DFT results

With r2SCAN ΔSCF, we obtain for an In atom (with a share of the trapped electrons; neighbours O at 2.14, 2.20, 2.31 and 2.34 Å; nearest metal Zn at 2.75 Å; 1.69 Å from the defect) at an O vacancy holding one H (charge -1; as H on metal; the missing O was bonded to 2 In and 2 Zn; nearest metals In at 1.7 Å, Zn at 1.9 Å, Zn at 2.0 Å, Zn at 2.6 Å and Zn at 3.3 Å) in amorphous InGaZnO_x (In/Ga/Zn molar ratio 1/1/2) (remark: not checked against measurements; a learned potential made the glass; it may ionize in a larger cell; metals trap two of the electrons, and in HSE06 such forms are almost never as stable as charge +1; includes a lasting rearrangement of the glass; without the cell's charged background, about 0.2 eV higher per unit of positive charge) an In 3d core-level binding energy shift relative to the In average in the defect-free film of -0.21 eV. Calculations on an In atom (with a share of the trapped electrons; neighbours O at 2.10, 2.13, 2.31 and 2.34 Å; nearest metal Zn at 2.85 Å; 2.83 Å from the defect) at interstitial H (charge -1; as a hydroxyl; nearest metals Zn at 2.5 Å, Ga at 2.6 Å, Zn at 2.6 Å, Ga at 2.8 Å and In at 2.8 Å) in a-InGaZnO4 (cooling rate 270 K/ps) with LAK ΔSCF on r2SCAN geometries (remark: not checked against measurements; a learned potential made the glass; it may ionize in a larger cell; metals trap two of the electrons, and in HSE06 such forms are almost never as stable as charge +1; without the cell's charged background, about 0.2 eV higher per unit of positive charge) yield an In 3d core-level binding energy shift relative to the In average in the defect-free film of -0.76 eV.